hydroxylated monoclinic HfO2(001), with 7.6 bridging OH per nm², surface O atom (bonded to 2 Hf, and to Mo of the adsorbate; 0.1 Å below the adsorbate-free surface's top heavy atom; O-Hf 2.05 to 2.14 Å, O-adsorbate Mo 2.00 Å; one of 2 alike) beside the adsorbed product of the step O-H* + O-MoO2Cl* → (O)2MoO2* + HCl (earlier: MoO2Cl2 binds at O-H and loses Cl as HCl), coverage 0.95 per nm²
functional: PBEsol ΔSCF on r2SCAN+rVV10 geometries
remark: its lab check passed, but had no case like this; the product may have lower forms
O 1s binding energy (referenced to the vacuum level of the adsorbate-free surface, calibrated to one measured line): 535.43 eV
ΔBE(O 1s) vs. the substrate peak: 0.02 eV

wurtzite AlN with Ca on 6.25% of the cation sites and compensating vacancies on 2.08% of the N sites, stress-free, one quasi-random Al45Ca3N47 cell, uniform polarization reversal through the layered hexagonal structure
functional: GGA-PBEsol
remark: not checked against measurements
ferroelectric switching barrier: 156.8 meV per formula unit
energy offset of the reversed-polarization state from the starting state, without dopant migration: -3.5 meV per formula unit
Ps along c (ΔP/2): 123.3 μC/cm²